DFT results

rev-vdW-DF2 gives neutral v_Pt in platinum ditelluride (P-3m1, trigonal) (27-atom cell, Te-rich growth conditions) (remark: doubtful: it includes the strain energy of another functional's geometry) a formation enthalpy of 0.58 eV.
PBE+D3 gives neutral v_Ga (site 2 of 3) in Ga5BAs6 (Pmm2, orthorhombic) (relative to the pure elements, supercell of 24 atoms) (remark: doubtful: it includes the strain energy of another functional's geometry) a formation enthalpy of 2.74 eV.
PET-OMat-S (machine-learned potential) predicts that neutral v_Ga in D022 Mn3Ga (32-atom cell, Ga-rich growth conditions) has a formation enthalpy of 2.42 eV.
SevenNet-l3i5 (machine-learned potential) gives neutral H_i in alpha-lead dioxide (24-atom cell, Pb-rich growth conditions) a formation enthalpy of -1.67 eV.
GGA-PBE gives neutral F_i in zinc-blende tantalum carbide (32-atom cell, C-rich growth conditions) a formation enthalpy of -1.21 eV.
r²SCAN gives neutral v_Ti (site 1 of 3) in Ti3IrSi4 (Pm, monoclinic) (relative to the pure elements, supercell of 32 atoms) a formation enthalpy of 2.00 eV.
r²SCAN+D3(BJ) predicts that neutral C_i in TiNbGe4 (Amm2, orthorhombic) (relative to the pure elements, supercell of 30 atoms) (remark: doubtful: it includes the strain energy of another functional's geometry) has a formation enthalpy of 2.42 eV.
GGA-PBEsol predicts that neutral v_Si (next to 4 Si) in Si5C3 (P-43m, cubic) (32-atom cell, Si-rich growth conditions) (remark: doubtful) has a formation enthalpy of 1.46 eV.
PBE+D3 gives a neutral O vacancy (site 1 of 3) in Sn3GeO8 (Immm) (24-atom cell, from the pure elements) (remark: doubtful: it includes the strain energy of another functional's geometry) a formation enthalpy of 3.56 eV.
MACE-MPA-0 (machine-learned potential) gives neutral Al_Cu in delafossite cuprous aluminate (R-3m, rhombohedral) (referenced to the elemental phases, 28 atoms per supercell, biaxial ε∥ = +0.8% in (0001)) a formation enthalpy of -0.87 eV.
GGA-PBEsol gives neutral Ge_Si (site 1 of 2) in GeSi2N4 (P21/m, monoclinic) (relative to the pure elements, supercell of 28 atoms) a formation enthalpy of 2.51 eV.
GGA-PBEsol predicts that neutral Pt_Sc in CaScPt4 (F-43m, cubic) (relative to the pure elements, supercell of 24 atoms) has a formation enthalpy of 2.62 eV.
GGA-PBE gives neutral Zn_Si in chalcopyrite zinc silicon arsenide ((001) biaxial strain ε = -1% (indexed on the ordered crystal's axes), 32 atoms per cell, elemental reference states) (remark: doubtful: it includes the strain energy of another functional's geometry) a formation enthalpy of 0.85 eV.
GGA-PBEsol gives neutral Va_V in vanadium dioxide(R) (24-atom cell, O-rich growth conditions) (remark: doubtful: it includes the strain energy of another functional's geometry) a formation enthalpy of -3.22 eV.
PET-OMat-S (machine-learned potential) gives neutral v_Ta in hexagonal Laves phase TaCr2 (36-atom cell, Ta-rich growth conditions) a formation enthalpy of 4.58 eV.
r²SCAN predicts that neutral v_As in BaZnAsF (P4/nmm, tetragonal) (relative to the pure elements, supercell of 32 atoms) (remark: doubtful) has a formation enthalpy of 2.97 eV.
LDA predicts that a neutral Te vacancy (site 6 of 7) in GeBiSb3Te7 (P3m1) (36-atom cell, from the pure elements) (remark: doubtful: it includes the strain energy of another functional's geometry) has a formation enthalpy of 2.13 eV.
GGA-PBEsol predicts that neutral Sn_Ge (site 6 of 7) in SnGe7 (R3m, rhombohedral) (32-atom cell, Sn-rich growth conditions) has a formation enthalpy of 0.21 eV.
r²SCAN+D3(BJ) predicts that neutral v_O (2-fold site) in silver(III) oxide (Fdd2, orthorhombic) (30-atom cell, Ag-rich growth conditions) (remark: doubtful: it includes the strain energy of another functional's geometry) has a formation enthalpy of 0.54 eV.
PET-OMat-S (machine-learned potential) gives neutral Zn_Cd (site 2 of 2) in CdZn2O3 (Cm, monoclinic) (relative to the pure elements, supercell of 36 atoms) a formation enthalpy of -0.88 eV.
PET-OMat-S+D3(BJ) (machine-learned potential) predicts that neutral v_Cu in RbLiCu2Te2 (P-3m1, trigonal) (relative to the pure elements, supercell of 24 atoms) has a formation enthalpy of -0.22 eV.
PET-MAD-S 1.6+D3(BJ) (machine-learned potential) gives neutral Li_i in tin carbide (P63mc, hexagonal) (48-atom cell, Sn-rich growth conditions) a formation enthalpy of -0.46 eV.
MACE-MPA-0 (machine-learned potential) predicts that a neutral N vacancy (site 2 of 6) in Ga2AlN3 (P3m1) (48-atom cell, from the pure elements) has a formation enthalpy of 5.52 eV.
PBE+D3(BJ) predicts that neutral v_C in Al2CTe (R3m, rhombohedral) (relative to the pure elements, supercell of 28 atoms) (remark: doubtful) has a formation enthalpy of 0.93 eV.